According to PBE+D3(BJ), 2H-WSSe has a G_H of 47.86 GPa, a Young's modulus (Voigt–Reuss–Hill average) of 114.4 GPa, a C11 of 227.1 GPa, a C12 of 44.18 GPa and a C13 of 12.20 GPa.